DFT results

Calculations on Zn₂SiTe₄ in I4̄2m with r2SCAN+rVV10 and r2SCAN (remark: signs depend on the cell's orientation) yield a piezoelectric stress coefficient (e14) of -0.05 C/m² and a piezoelectric stress coefficient (e36) of -0.07 C/m².
With r2SCAN+rVV10 and r2SCAN, we obtain for SnBSe₃ in P1 (remark: signs depend on the cell's orientation) a piezoelectric stress coefficient (e11) of 0.19 C/m², a piezoelectric stress coefficient (e12) of -0.14 C/m², a piezoelectric stress coefficient (e13) of 0.44 C/m², a piezoelectric stress coefficient (e14) of -0.15 C/m², a piezoelectric stress coefficient (e15) of 0.22 C/m² and a piezoelectric stress coefficient (e16) of 0.02 C/m².
Calculations on Li₃VO₄·6H₂O in R3 with DFT (r2SCAN) (remark: signs depend on the cell's orientation) yield a piezoelectric stress coefficient (e11) of -0.01 C/m², a piezoelectric stress coefficient (e14) of -0.01 C/m², a piezoelectric stress coefficient (e15) of -0.04 C/m², a piezoelectric stress coefficient (e22) of 0.04 C/m², a piezoelectric stress coefficient (e31) of -0.09 C/m² and a piezoelectric stress coefficient (e33) of 0.03 C/m².
With DFT (r2SCAN), we obtain for Ag2SiP2 in I-42d (remark: signs depend on the cell's orientation) a piezoelectric stress coefficient (e14) of -0.07 C/m² and a piezoelectric stress coefficient (e36) of -0.27 C/m².
With r2SCAN+rVV10 and r2SCAN, we obtain for CdBr2 in P63mc (remark: signs depend on the cell's orientation) a piezoelectric stress coefficient (e15) of 0.02 C/m², a piezoelectric stress coefficient (e31) of 0.00 C/m² and a piezoelectric stress coefficient (e33) of 0.00 C/m².
Calculations on Sr₃CaHf₄O₁₂ in Pm with DFT (r2SCAN) (remark: signs depend on the cell's orientation) yield a piezoelectric stress coefficient (e11) of -0.26 C/m², a piezoelectric stress coefficient (e12) of 0.22 C/m², a piezoelectric stress coefficient (e13) of 0.05 C/m², a piezoelectric stress coefficient (e15) of 0.11 C/m², a piezoelectric stress coefficient (e24) of 0.13 C/m² and a piezoelectric stress coefficient (e26) of -0.08 C/m².
With r2SCAN+rVV10 and r2SCAN, we obtain for germanium(II) oxide in Pca2₁ (remark: signs depend on the cell's orientation) a piezoelectric stress coefficient (e15) of 0.32 C/m², a piezoelectric stress coefficient (e24) of 0.00 C/m², a piezoelectric stress coefficient (e31) of 0.29 C/m², a piezoelectric stress coefficient (e32) of -0.09 C/m² and a piezoelectric stress coefficient (e33) of 0.18 C/m².
With r2SCAN+rVV10 and HSE06, we obtain for (O₂)SnF₅ in C2 (remark: signs depend on the cell's orientation) a piezoelectric stress coefficient (e34) of -0.14 C/m² and a piezoelectric stress coefficient (e36) of -0.11 C/m².
Calculations on zinc(II) oxide in P6₃mc with DFT (r2SCAN) (remark: signs depend on the cell's orientation) yield a piezoelectric stress coefficient (e15) of -0.50 C/m², a piezoelectric stress coefficient (e31) of -0.57 C/m² and a piezoelectric stress coefficient (e33) of 1.12 C/m².
With PBEsol+U, we obtain for MgNb₃O₈ in Cm (remark: signs depend on the cell's orientation) a piezoelectric stress coefficient (e11) of 0.47 C/m², a piezoelectric stress coefficient (e12) of 0.16 C/m², a piezoelectric stress coefficient (e13) of -0.18 C/m², a piezoelectric stress coefficient (e15) of -0.04 C/m², a piezoelectric stress coefficient (e24) of -0.56 C/m² and a piezoelectric stress coefficient (e26) of -0.15 C/m².
Calculations on Sr₄Bi₆O₁₉ in I23 with DFT (r2SCAN) (remark: signs depend on the cell's orientation) yield a piezoelectric stress coefficient (e14) of -0.39 C/m².
With DFT (r2SCAN), we obtain for AgZn₃GaS₅ in P1 (remark: signs depend on the cell's orientation) a piezoelectric stress coefficient (e31) of 0.01 C/m², a piezoelectric stress coefficient (e32) of -0.01 C/m², a piezoelectric stress coefficient (e33) of 0.00 C/m², a piezoelectric stress coefficient (e34) of 0.00 C/m², a piezoelectric stress coefficient (e35) of 0.12 C/m² and a piezoelectric stress coefficient (e36) of 0.00 C/m².